1. corundum (Al2O3), Cl(O)-F(O) pair, charge -2, atom: Cl with 4 Al at 2.19 to 2.48 Å, 1 F at 2.34 Å and 5 O at 2.69 to 2.71 Å, part of the defect: r²SCAN ΔSCF (remark: such values missed their lab check, which had only other elements) Cl 2p BE shift referenced to the chlorine-on-oxygen defect with charge +1 -2.21 eV, initial-state contribution to the Cl 2p core-level shift relative to substitutional Cl on the O site in charge state +1 -1.96 eV, core-hole screening contribution to the Cl 2p binding-energy shift with respect to substitutional Cl_O with charge +1 -0.25 eV